DFT results

At the HSE06 level, Cl_O (next to 2 In and 1 Ir) in monoclinic In1 Ir1 O4 (P2₁/c) (1 in 16) shows a substitution energy of 1.83 eV. According to r²SCAN+rVV10, Fe_W in β-WO₃ (Pbcn) (1 in 8) (remark: doubtful: it includes the strain energy of another functional's geometry) has a substitution energy of 7.52 eV. According to PBEsol, Cu_Ni (site 2 of 2) in rhombohedral Mg1 Ni2 O6 Sb1 (R3) (1 in 8) has a substitution energy of 0.37 eV. According to r2SCAN, Pb_Ge in hexagonal Ge1 Ni2 (P6₃/mmc) (1 in 12) has a substitution energy of 1.92 eV. According to HSE06, Pd_Pt in rhombohedral Ca2 Pt3 Sn1 (R3̄m) (1 in 12) (remark: doubtful: it includes the strain energy of another functional's geometry) has a substitution energy of 0.20 eV. At the HSE06 level, Na_Rb in α-RbN₃ (1 in 8) (remark: doubtful: it includes the strain energy of another functional's geometry) shows a substitution energy of 0.64 eV. At the r2SCAN level, Pb substituting for Sb in Mo5Sb4 (I4/m) (1 in 12) shows a substitution energy of 0.90 eV. At the HSE06 level, Ag_K (10-fold site) in tetragonal H5 K3 Pd1 (P4/mbm) (1 in 12) shows a substitution energy of 1.14 eV. According to MACE-MPA-0 (machine-learned potential), Co_Zn in tetragonal Ga2 Mg1 Rh4 Zn1 (P4/mmm) (1 in 4) has a substitution energy of 1.42 eV. At the PBEsol level, a vanadium atom occupying a Si lattice site in hexagonal Co3 Si1 (P6₃/mmc) (1 in 6) shows a substitution energy of 0.74 eV. According to PBEsol, Nb_Zr in hexagonal As1 Hf1 Sb1 Zr1 (P6₃mc) (1 in 8) has a substitution energy of 1.47 eV. According to HSE06, Ga_In in rhombohedral In1 Ni8 Sc3 (R3m) (1 in 4) (remark: doubtful: it includes the strain energy of another functional's geometry) has a substitution energy of -0.19 eV. According to PET-MAD-S 1.6 (machine-learned potential), In_Al (site 2 of 2) in D022 TaAl₃ (I4/mmm) (1 in 27) has a substitution energy of 1.07 eV. According to PET-OMat-S (machine-learned potential), Nb substituting for Cu in spinel GeCu2O4 (I41/amd) (1 in 8) has a substitution energy of -4.19 eV. According to r2SCAN, Bi_In (site 1 of 2) in cubic In₂O₃ (1 in 16) has a substitution energy of 1.98 eV. At the HSE06 level, B_Si (site 2 of 3) in rhombohedral C1 Ge6 Si7 (R3) (1 in 14) (remark: doubtful: it includes the strain energy of another functional's geometry) shows a substitution energy of 1.52 eV. According to r²SCAN-L, Te_P in tetragonal Co1 P1 Ta4 (I422) (1 in 4) (remark: doubtful: it includes the strain energy of another functional's geometry) has a substitution energy of 3.46 eV. At the HSE06+D3(BJ) level, Cl substituting for I (1-fold site) in TeI4 (P-1) (1 in 24) shows a substitution energy of -0.13 eV. According to PBEsol, Rh_Co in rhombohedral Co1 La2 Mg1 O6 (R3̄) (1 in 4) has a substitution energy of 0.75 eV. At the TM level, Bi substituting for Cd in K2CaCdSb2 (P-4m2) (1 in 4) (remark: doubtful: it includes the strain energy of another functional's geometry) shows a substitution energy of 1.11 eV. At the HSE06 level, Sn_Pb (site 1 of 4) in triclinic Pb7 Se2 Te5 (P1̄) (1 in 14) (remark: doubtful: it includes the strain energy of another functional's geometry) shows a substitution energy of 0.43 eV. At the PBEsol level, Ga_Sn (next to 1 Ge and 3 Sn) in monoclinic Ge2 Si5 Sn5 (Pm) (1 in 10) shows a substitution energy of -0.29 eV. According to LDA, Mn_Ti in tetragonal Nb1 Si2 Ti2 (P4/mbm) (1 in 12) (remark: doubtful: it includes the strain energy of another functional's geometry) has a substitution energy of 2.03 eV. At the optB88-vdW level, Hg_Al in tetragonal Al1 La2 Ni4 P3 (P4̄m2) (1 in 4) (remark: doubtful: it includes the strain energy of another functional's geometry) shows a substitution energy of 1.74 eV. According to HSE06, In_Ga (12-fold site) in tetragonal Ga5 La1 Rh1 (P4/mmm) (1 in 20) has a substitution energy of 0.09 eV. At the TM level, Ge substituting for Si in Be2Si2P3As (C2) (1 in 16) (remark: doubtful: it includes the strain energy of another functional's geometry) shows a substitution energy of 0.37 eV. According to LDA, As_Si in Zn₂SiO₄-II (1 in 6) (remark: doubtful: it includes the strain energy of another functional's geometry) has a substitution energy of 6.31 eV. At the PBEsol level, Hg_In in rhombohedral In1 S1 Sb1 Sn1 (R3m) (1 in 8) (remark: doubtful) shows a substitution energy of 0.77 eV. At the PET-OMat-S (machine-learned potential) level, Bi_Sn (site 2 of 2) in monoclinic Mg1 Sn4 Te5 (C2/m) (1 in 12) shows a substitution energy of 0.51 eV. At the PBEsol level, N_C (site 2 of 3) in tetragonal C5 Nb1 Si4 (I4̄m2) (1 in 25) shows a substitution energy of -1.24 eV. According to PBEsol, Ge_Si (3-fold site) in monoclinic Cu4 Sc3 Si4 (C2/m) (1 in 12) has a substitution energy of 0.07 eV. At the r2SCAN level, Te_S (next to 2 Sn and 1 Zr) in monoclinic S4 Se4 Sn3 Zr1 (C2/m) (1 in 8) shows a substitution energy of 0.85 eV.